Simulation summary

| Formula | System | Functional | Remark | Energy difference from the polar Pca2_1 phase, E − E(Pca2_1) [meV per formula unit] |
|---|---|---|---|---|
| P21/c Hf0.5Zr0.5O2 with 6.25% of the cations replaced by Y and 3.12% by W | stress-free, one quasi-random Zr15Hf14Y2WO64 cell | r2SCAN+rVV10 | not checked against measurements | -30.4 |